[DFT-r2SCAN] low-density non-crystalline InGaZnO4 (mass density 5.53 g/cm³), O atom (bonded to 1 In and 3 Zn; 2.58 Å from the defect) at an O vacancy holding one H (charge -1; as H on metal; the missing O was bonded to 1 Ga and 2 Zn; nearest metals Ga at 1.6 Å, Zn at 2.4 Å, Zn at 2.8 Å, Zn at 3.3 Å and Ga at 3.3 Å) (remark: such values missed their lab check; a learned potential made the glass; metals trap two of the electrons, and in HSE06 such forms are almost never as stable as charge +1; the sign means little, as η is near 1): ¹⁷O quadrupolar coupling constant C_Q = -3.75 MHz, EFG asymmetry parameter η = 0.97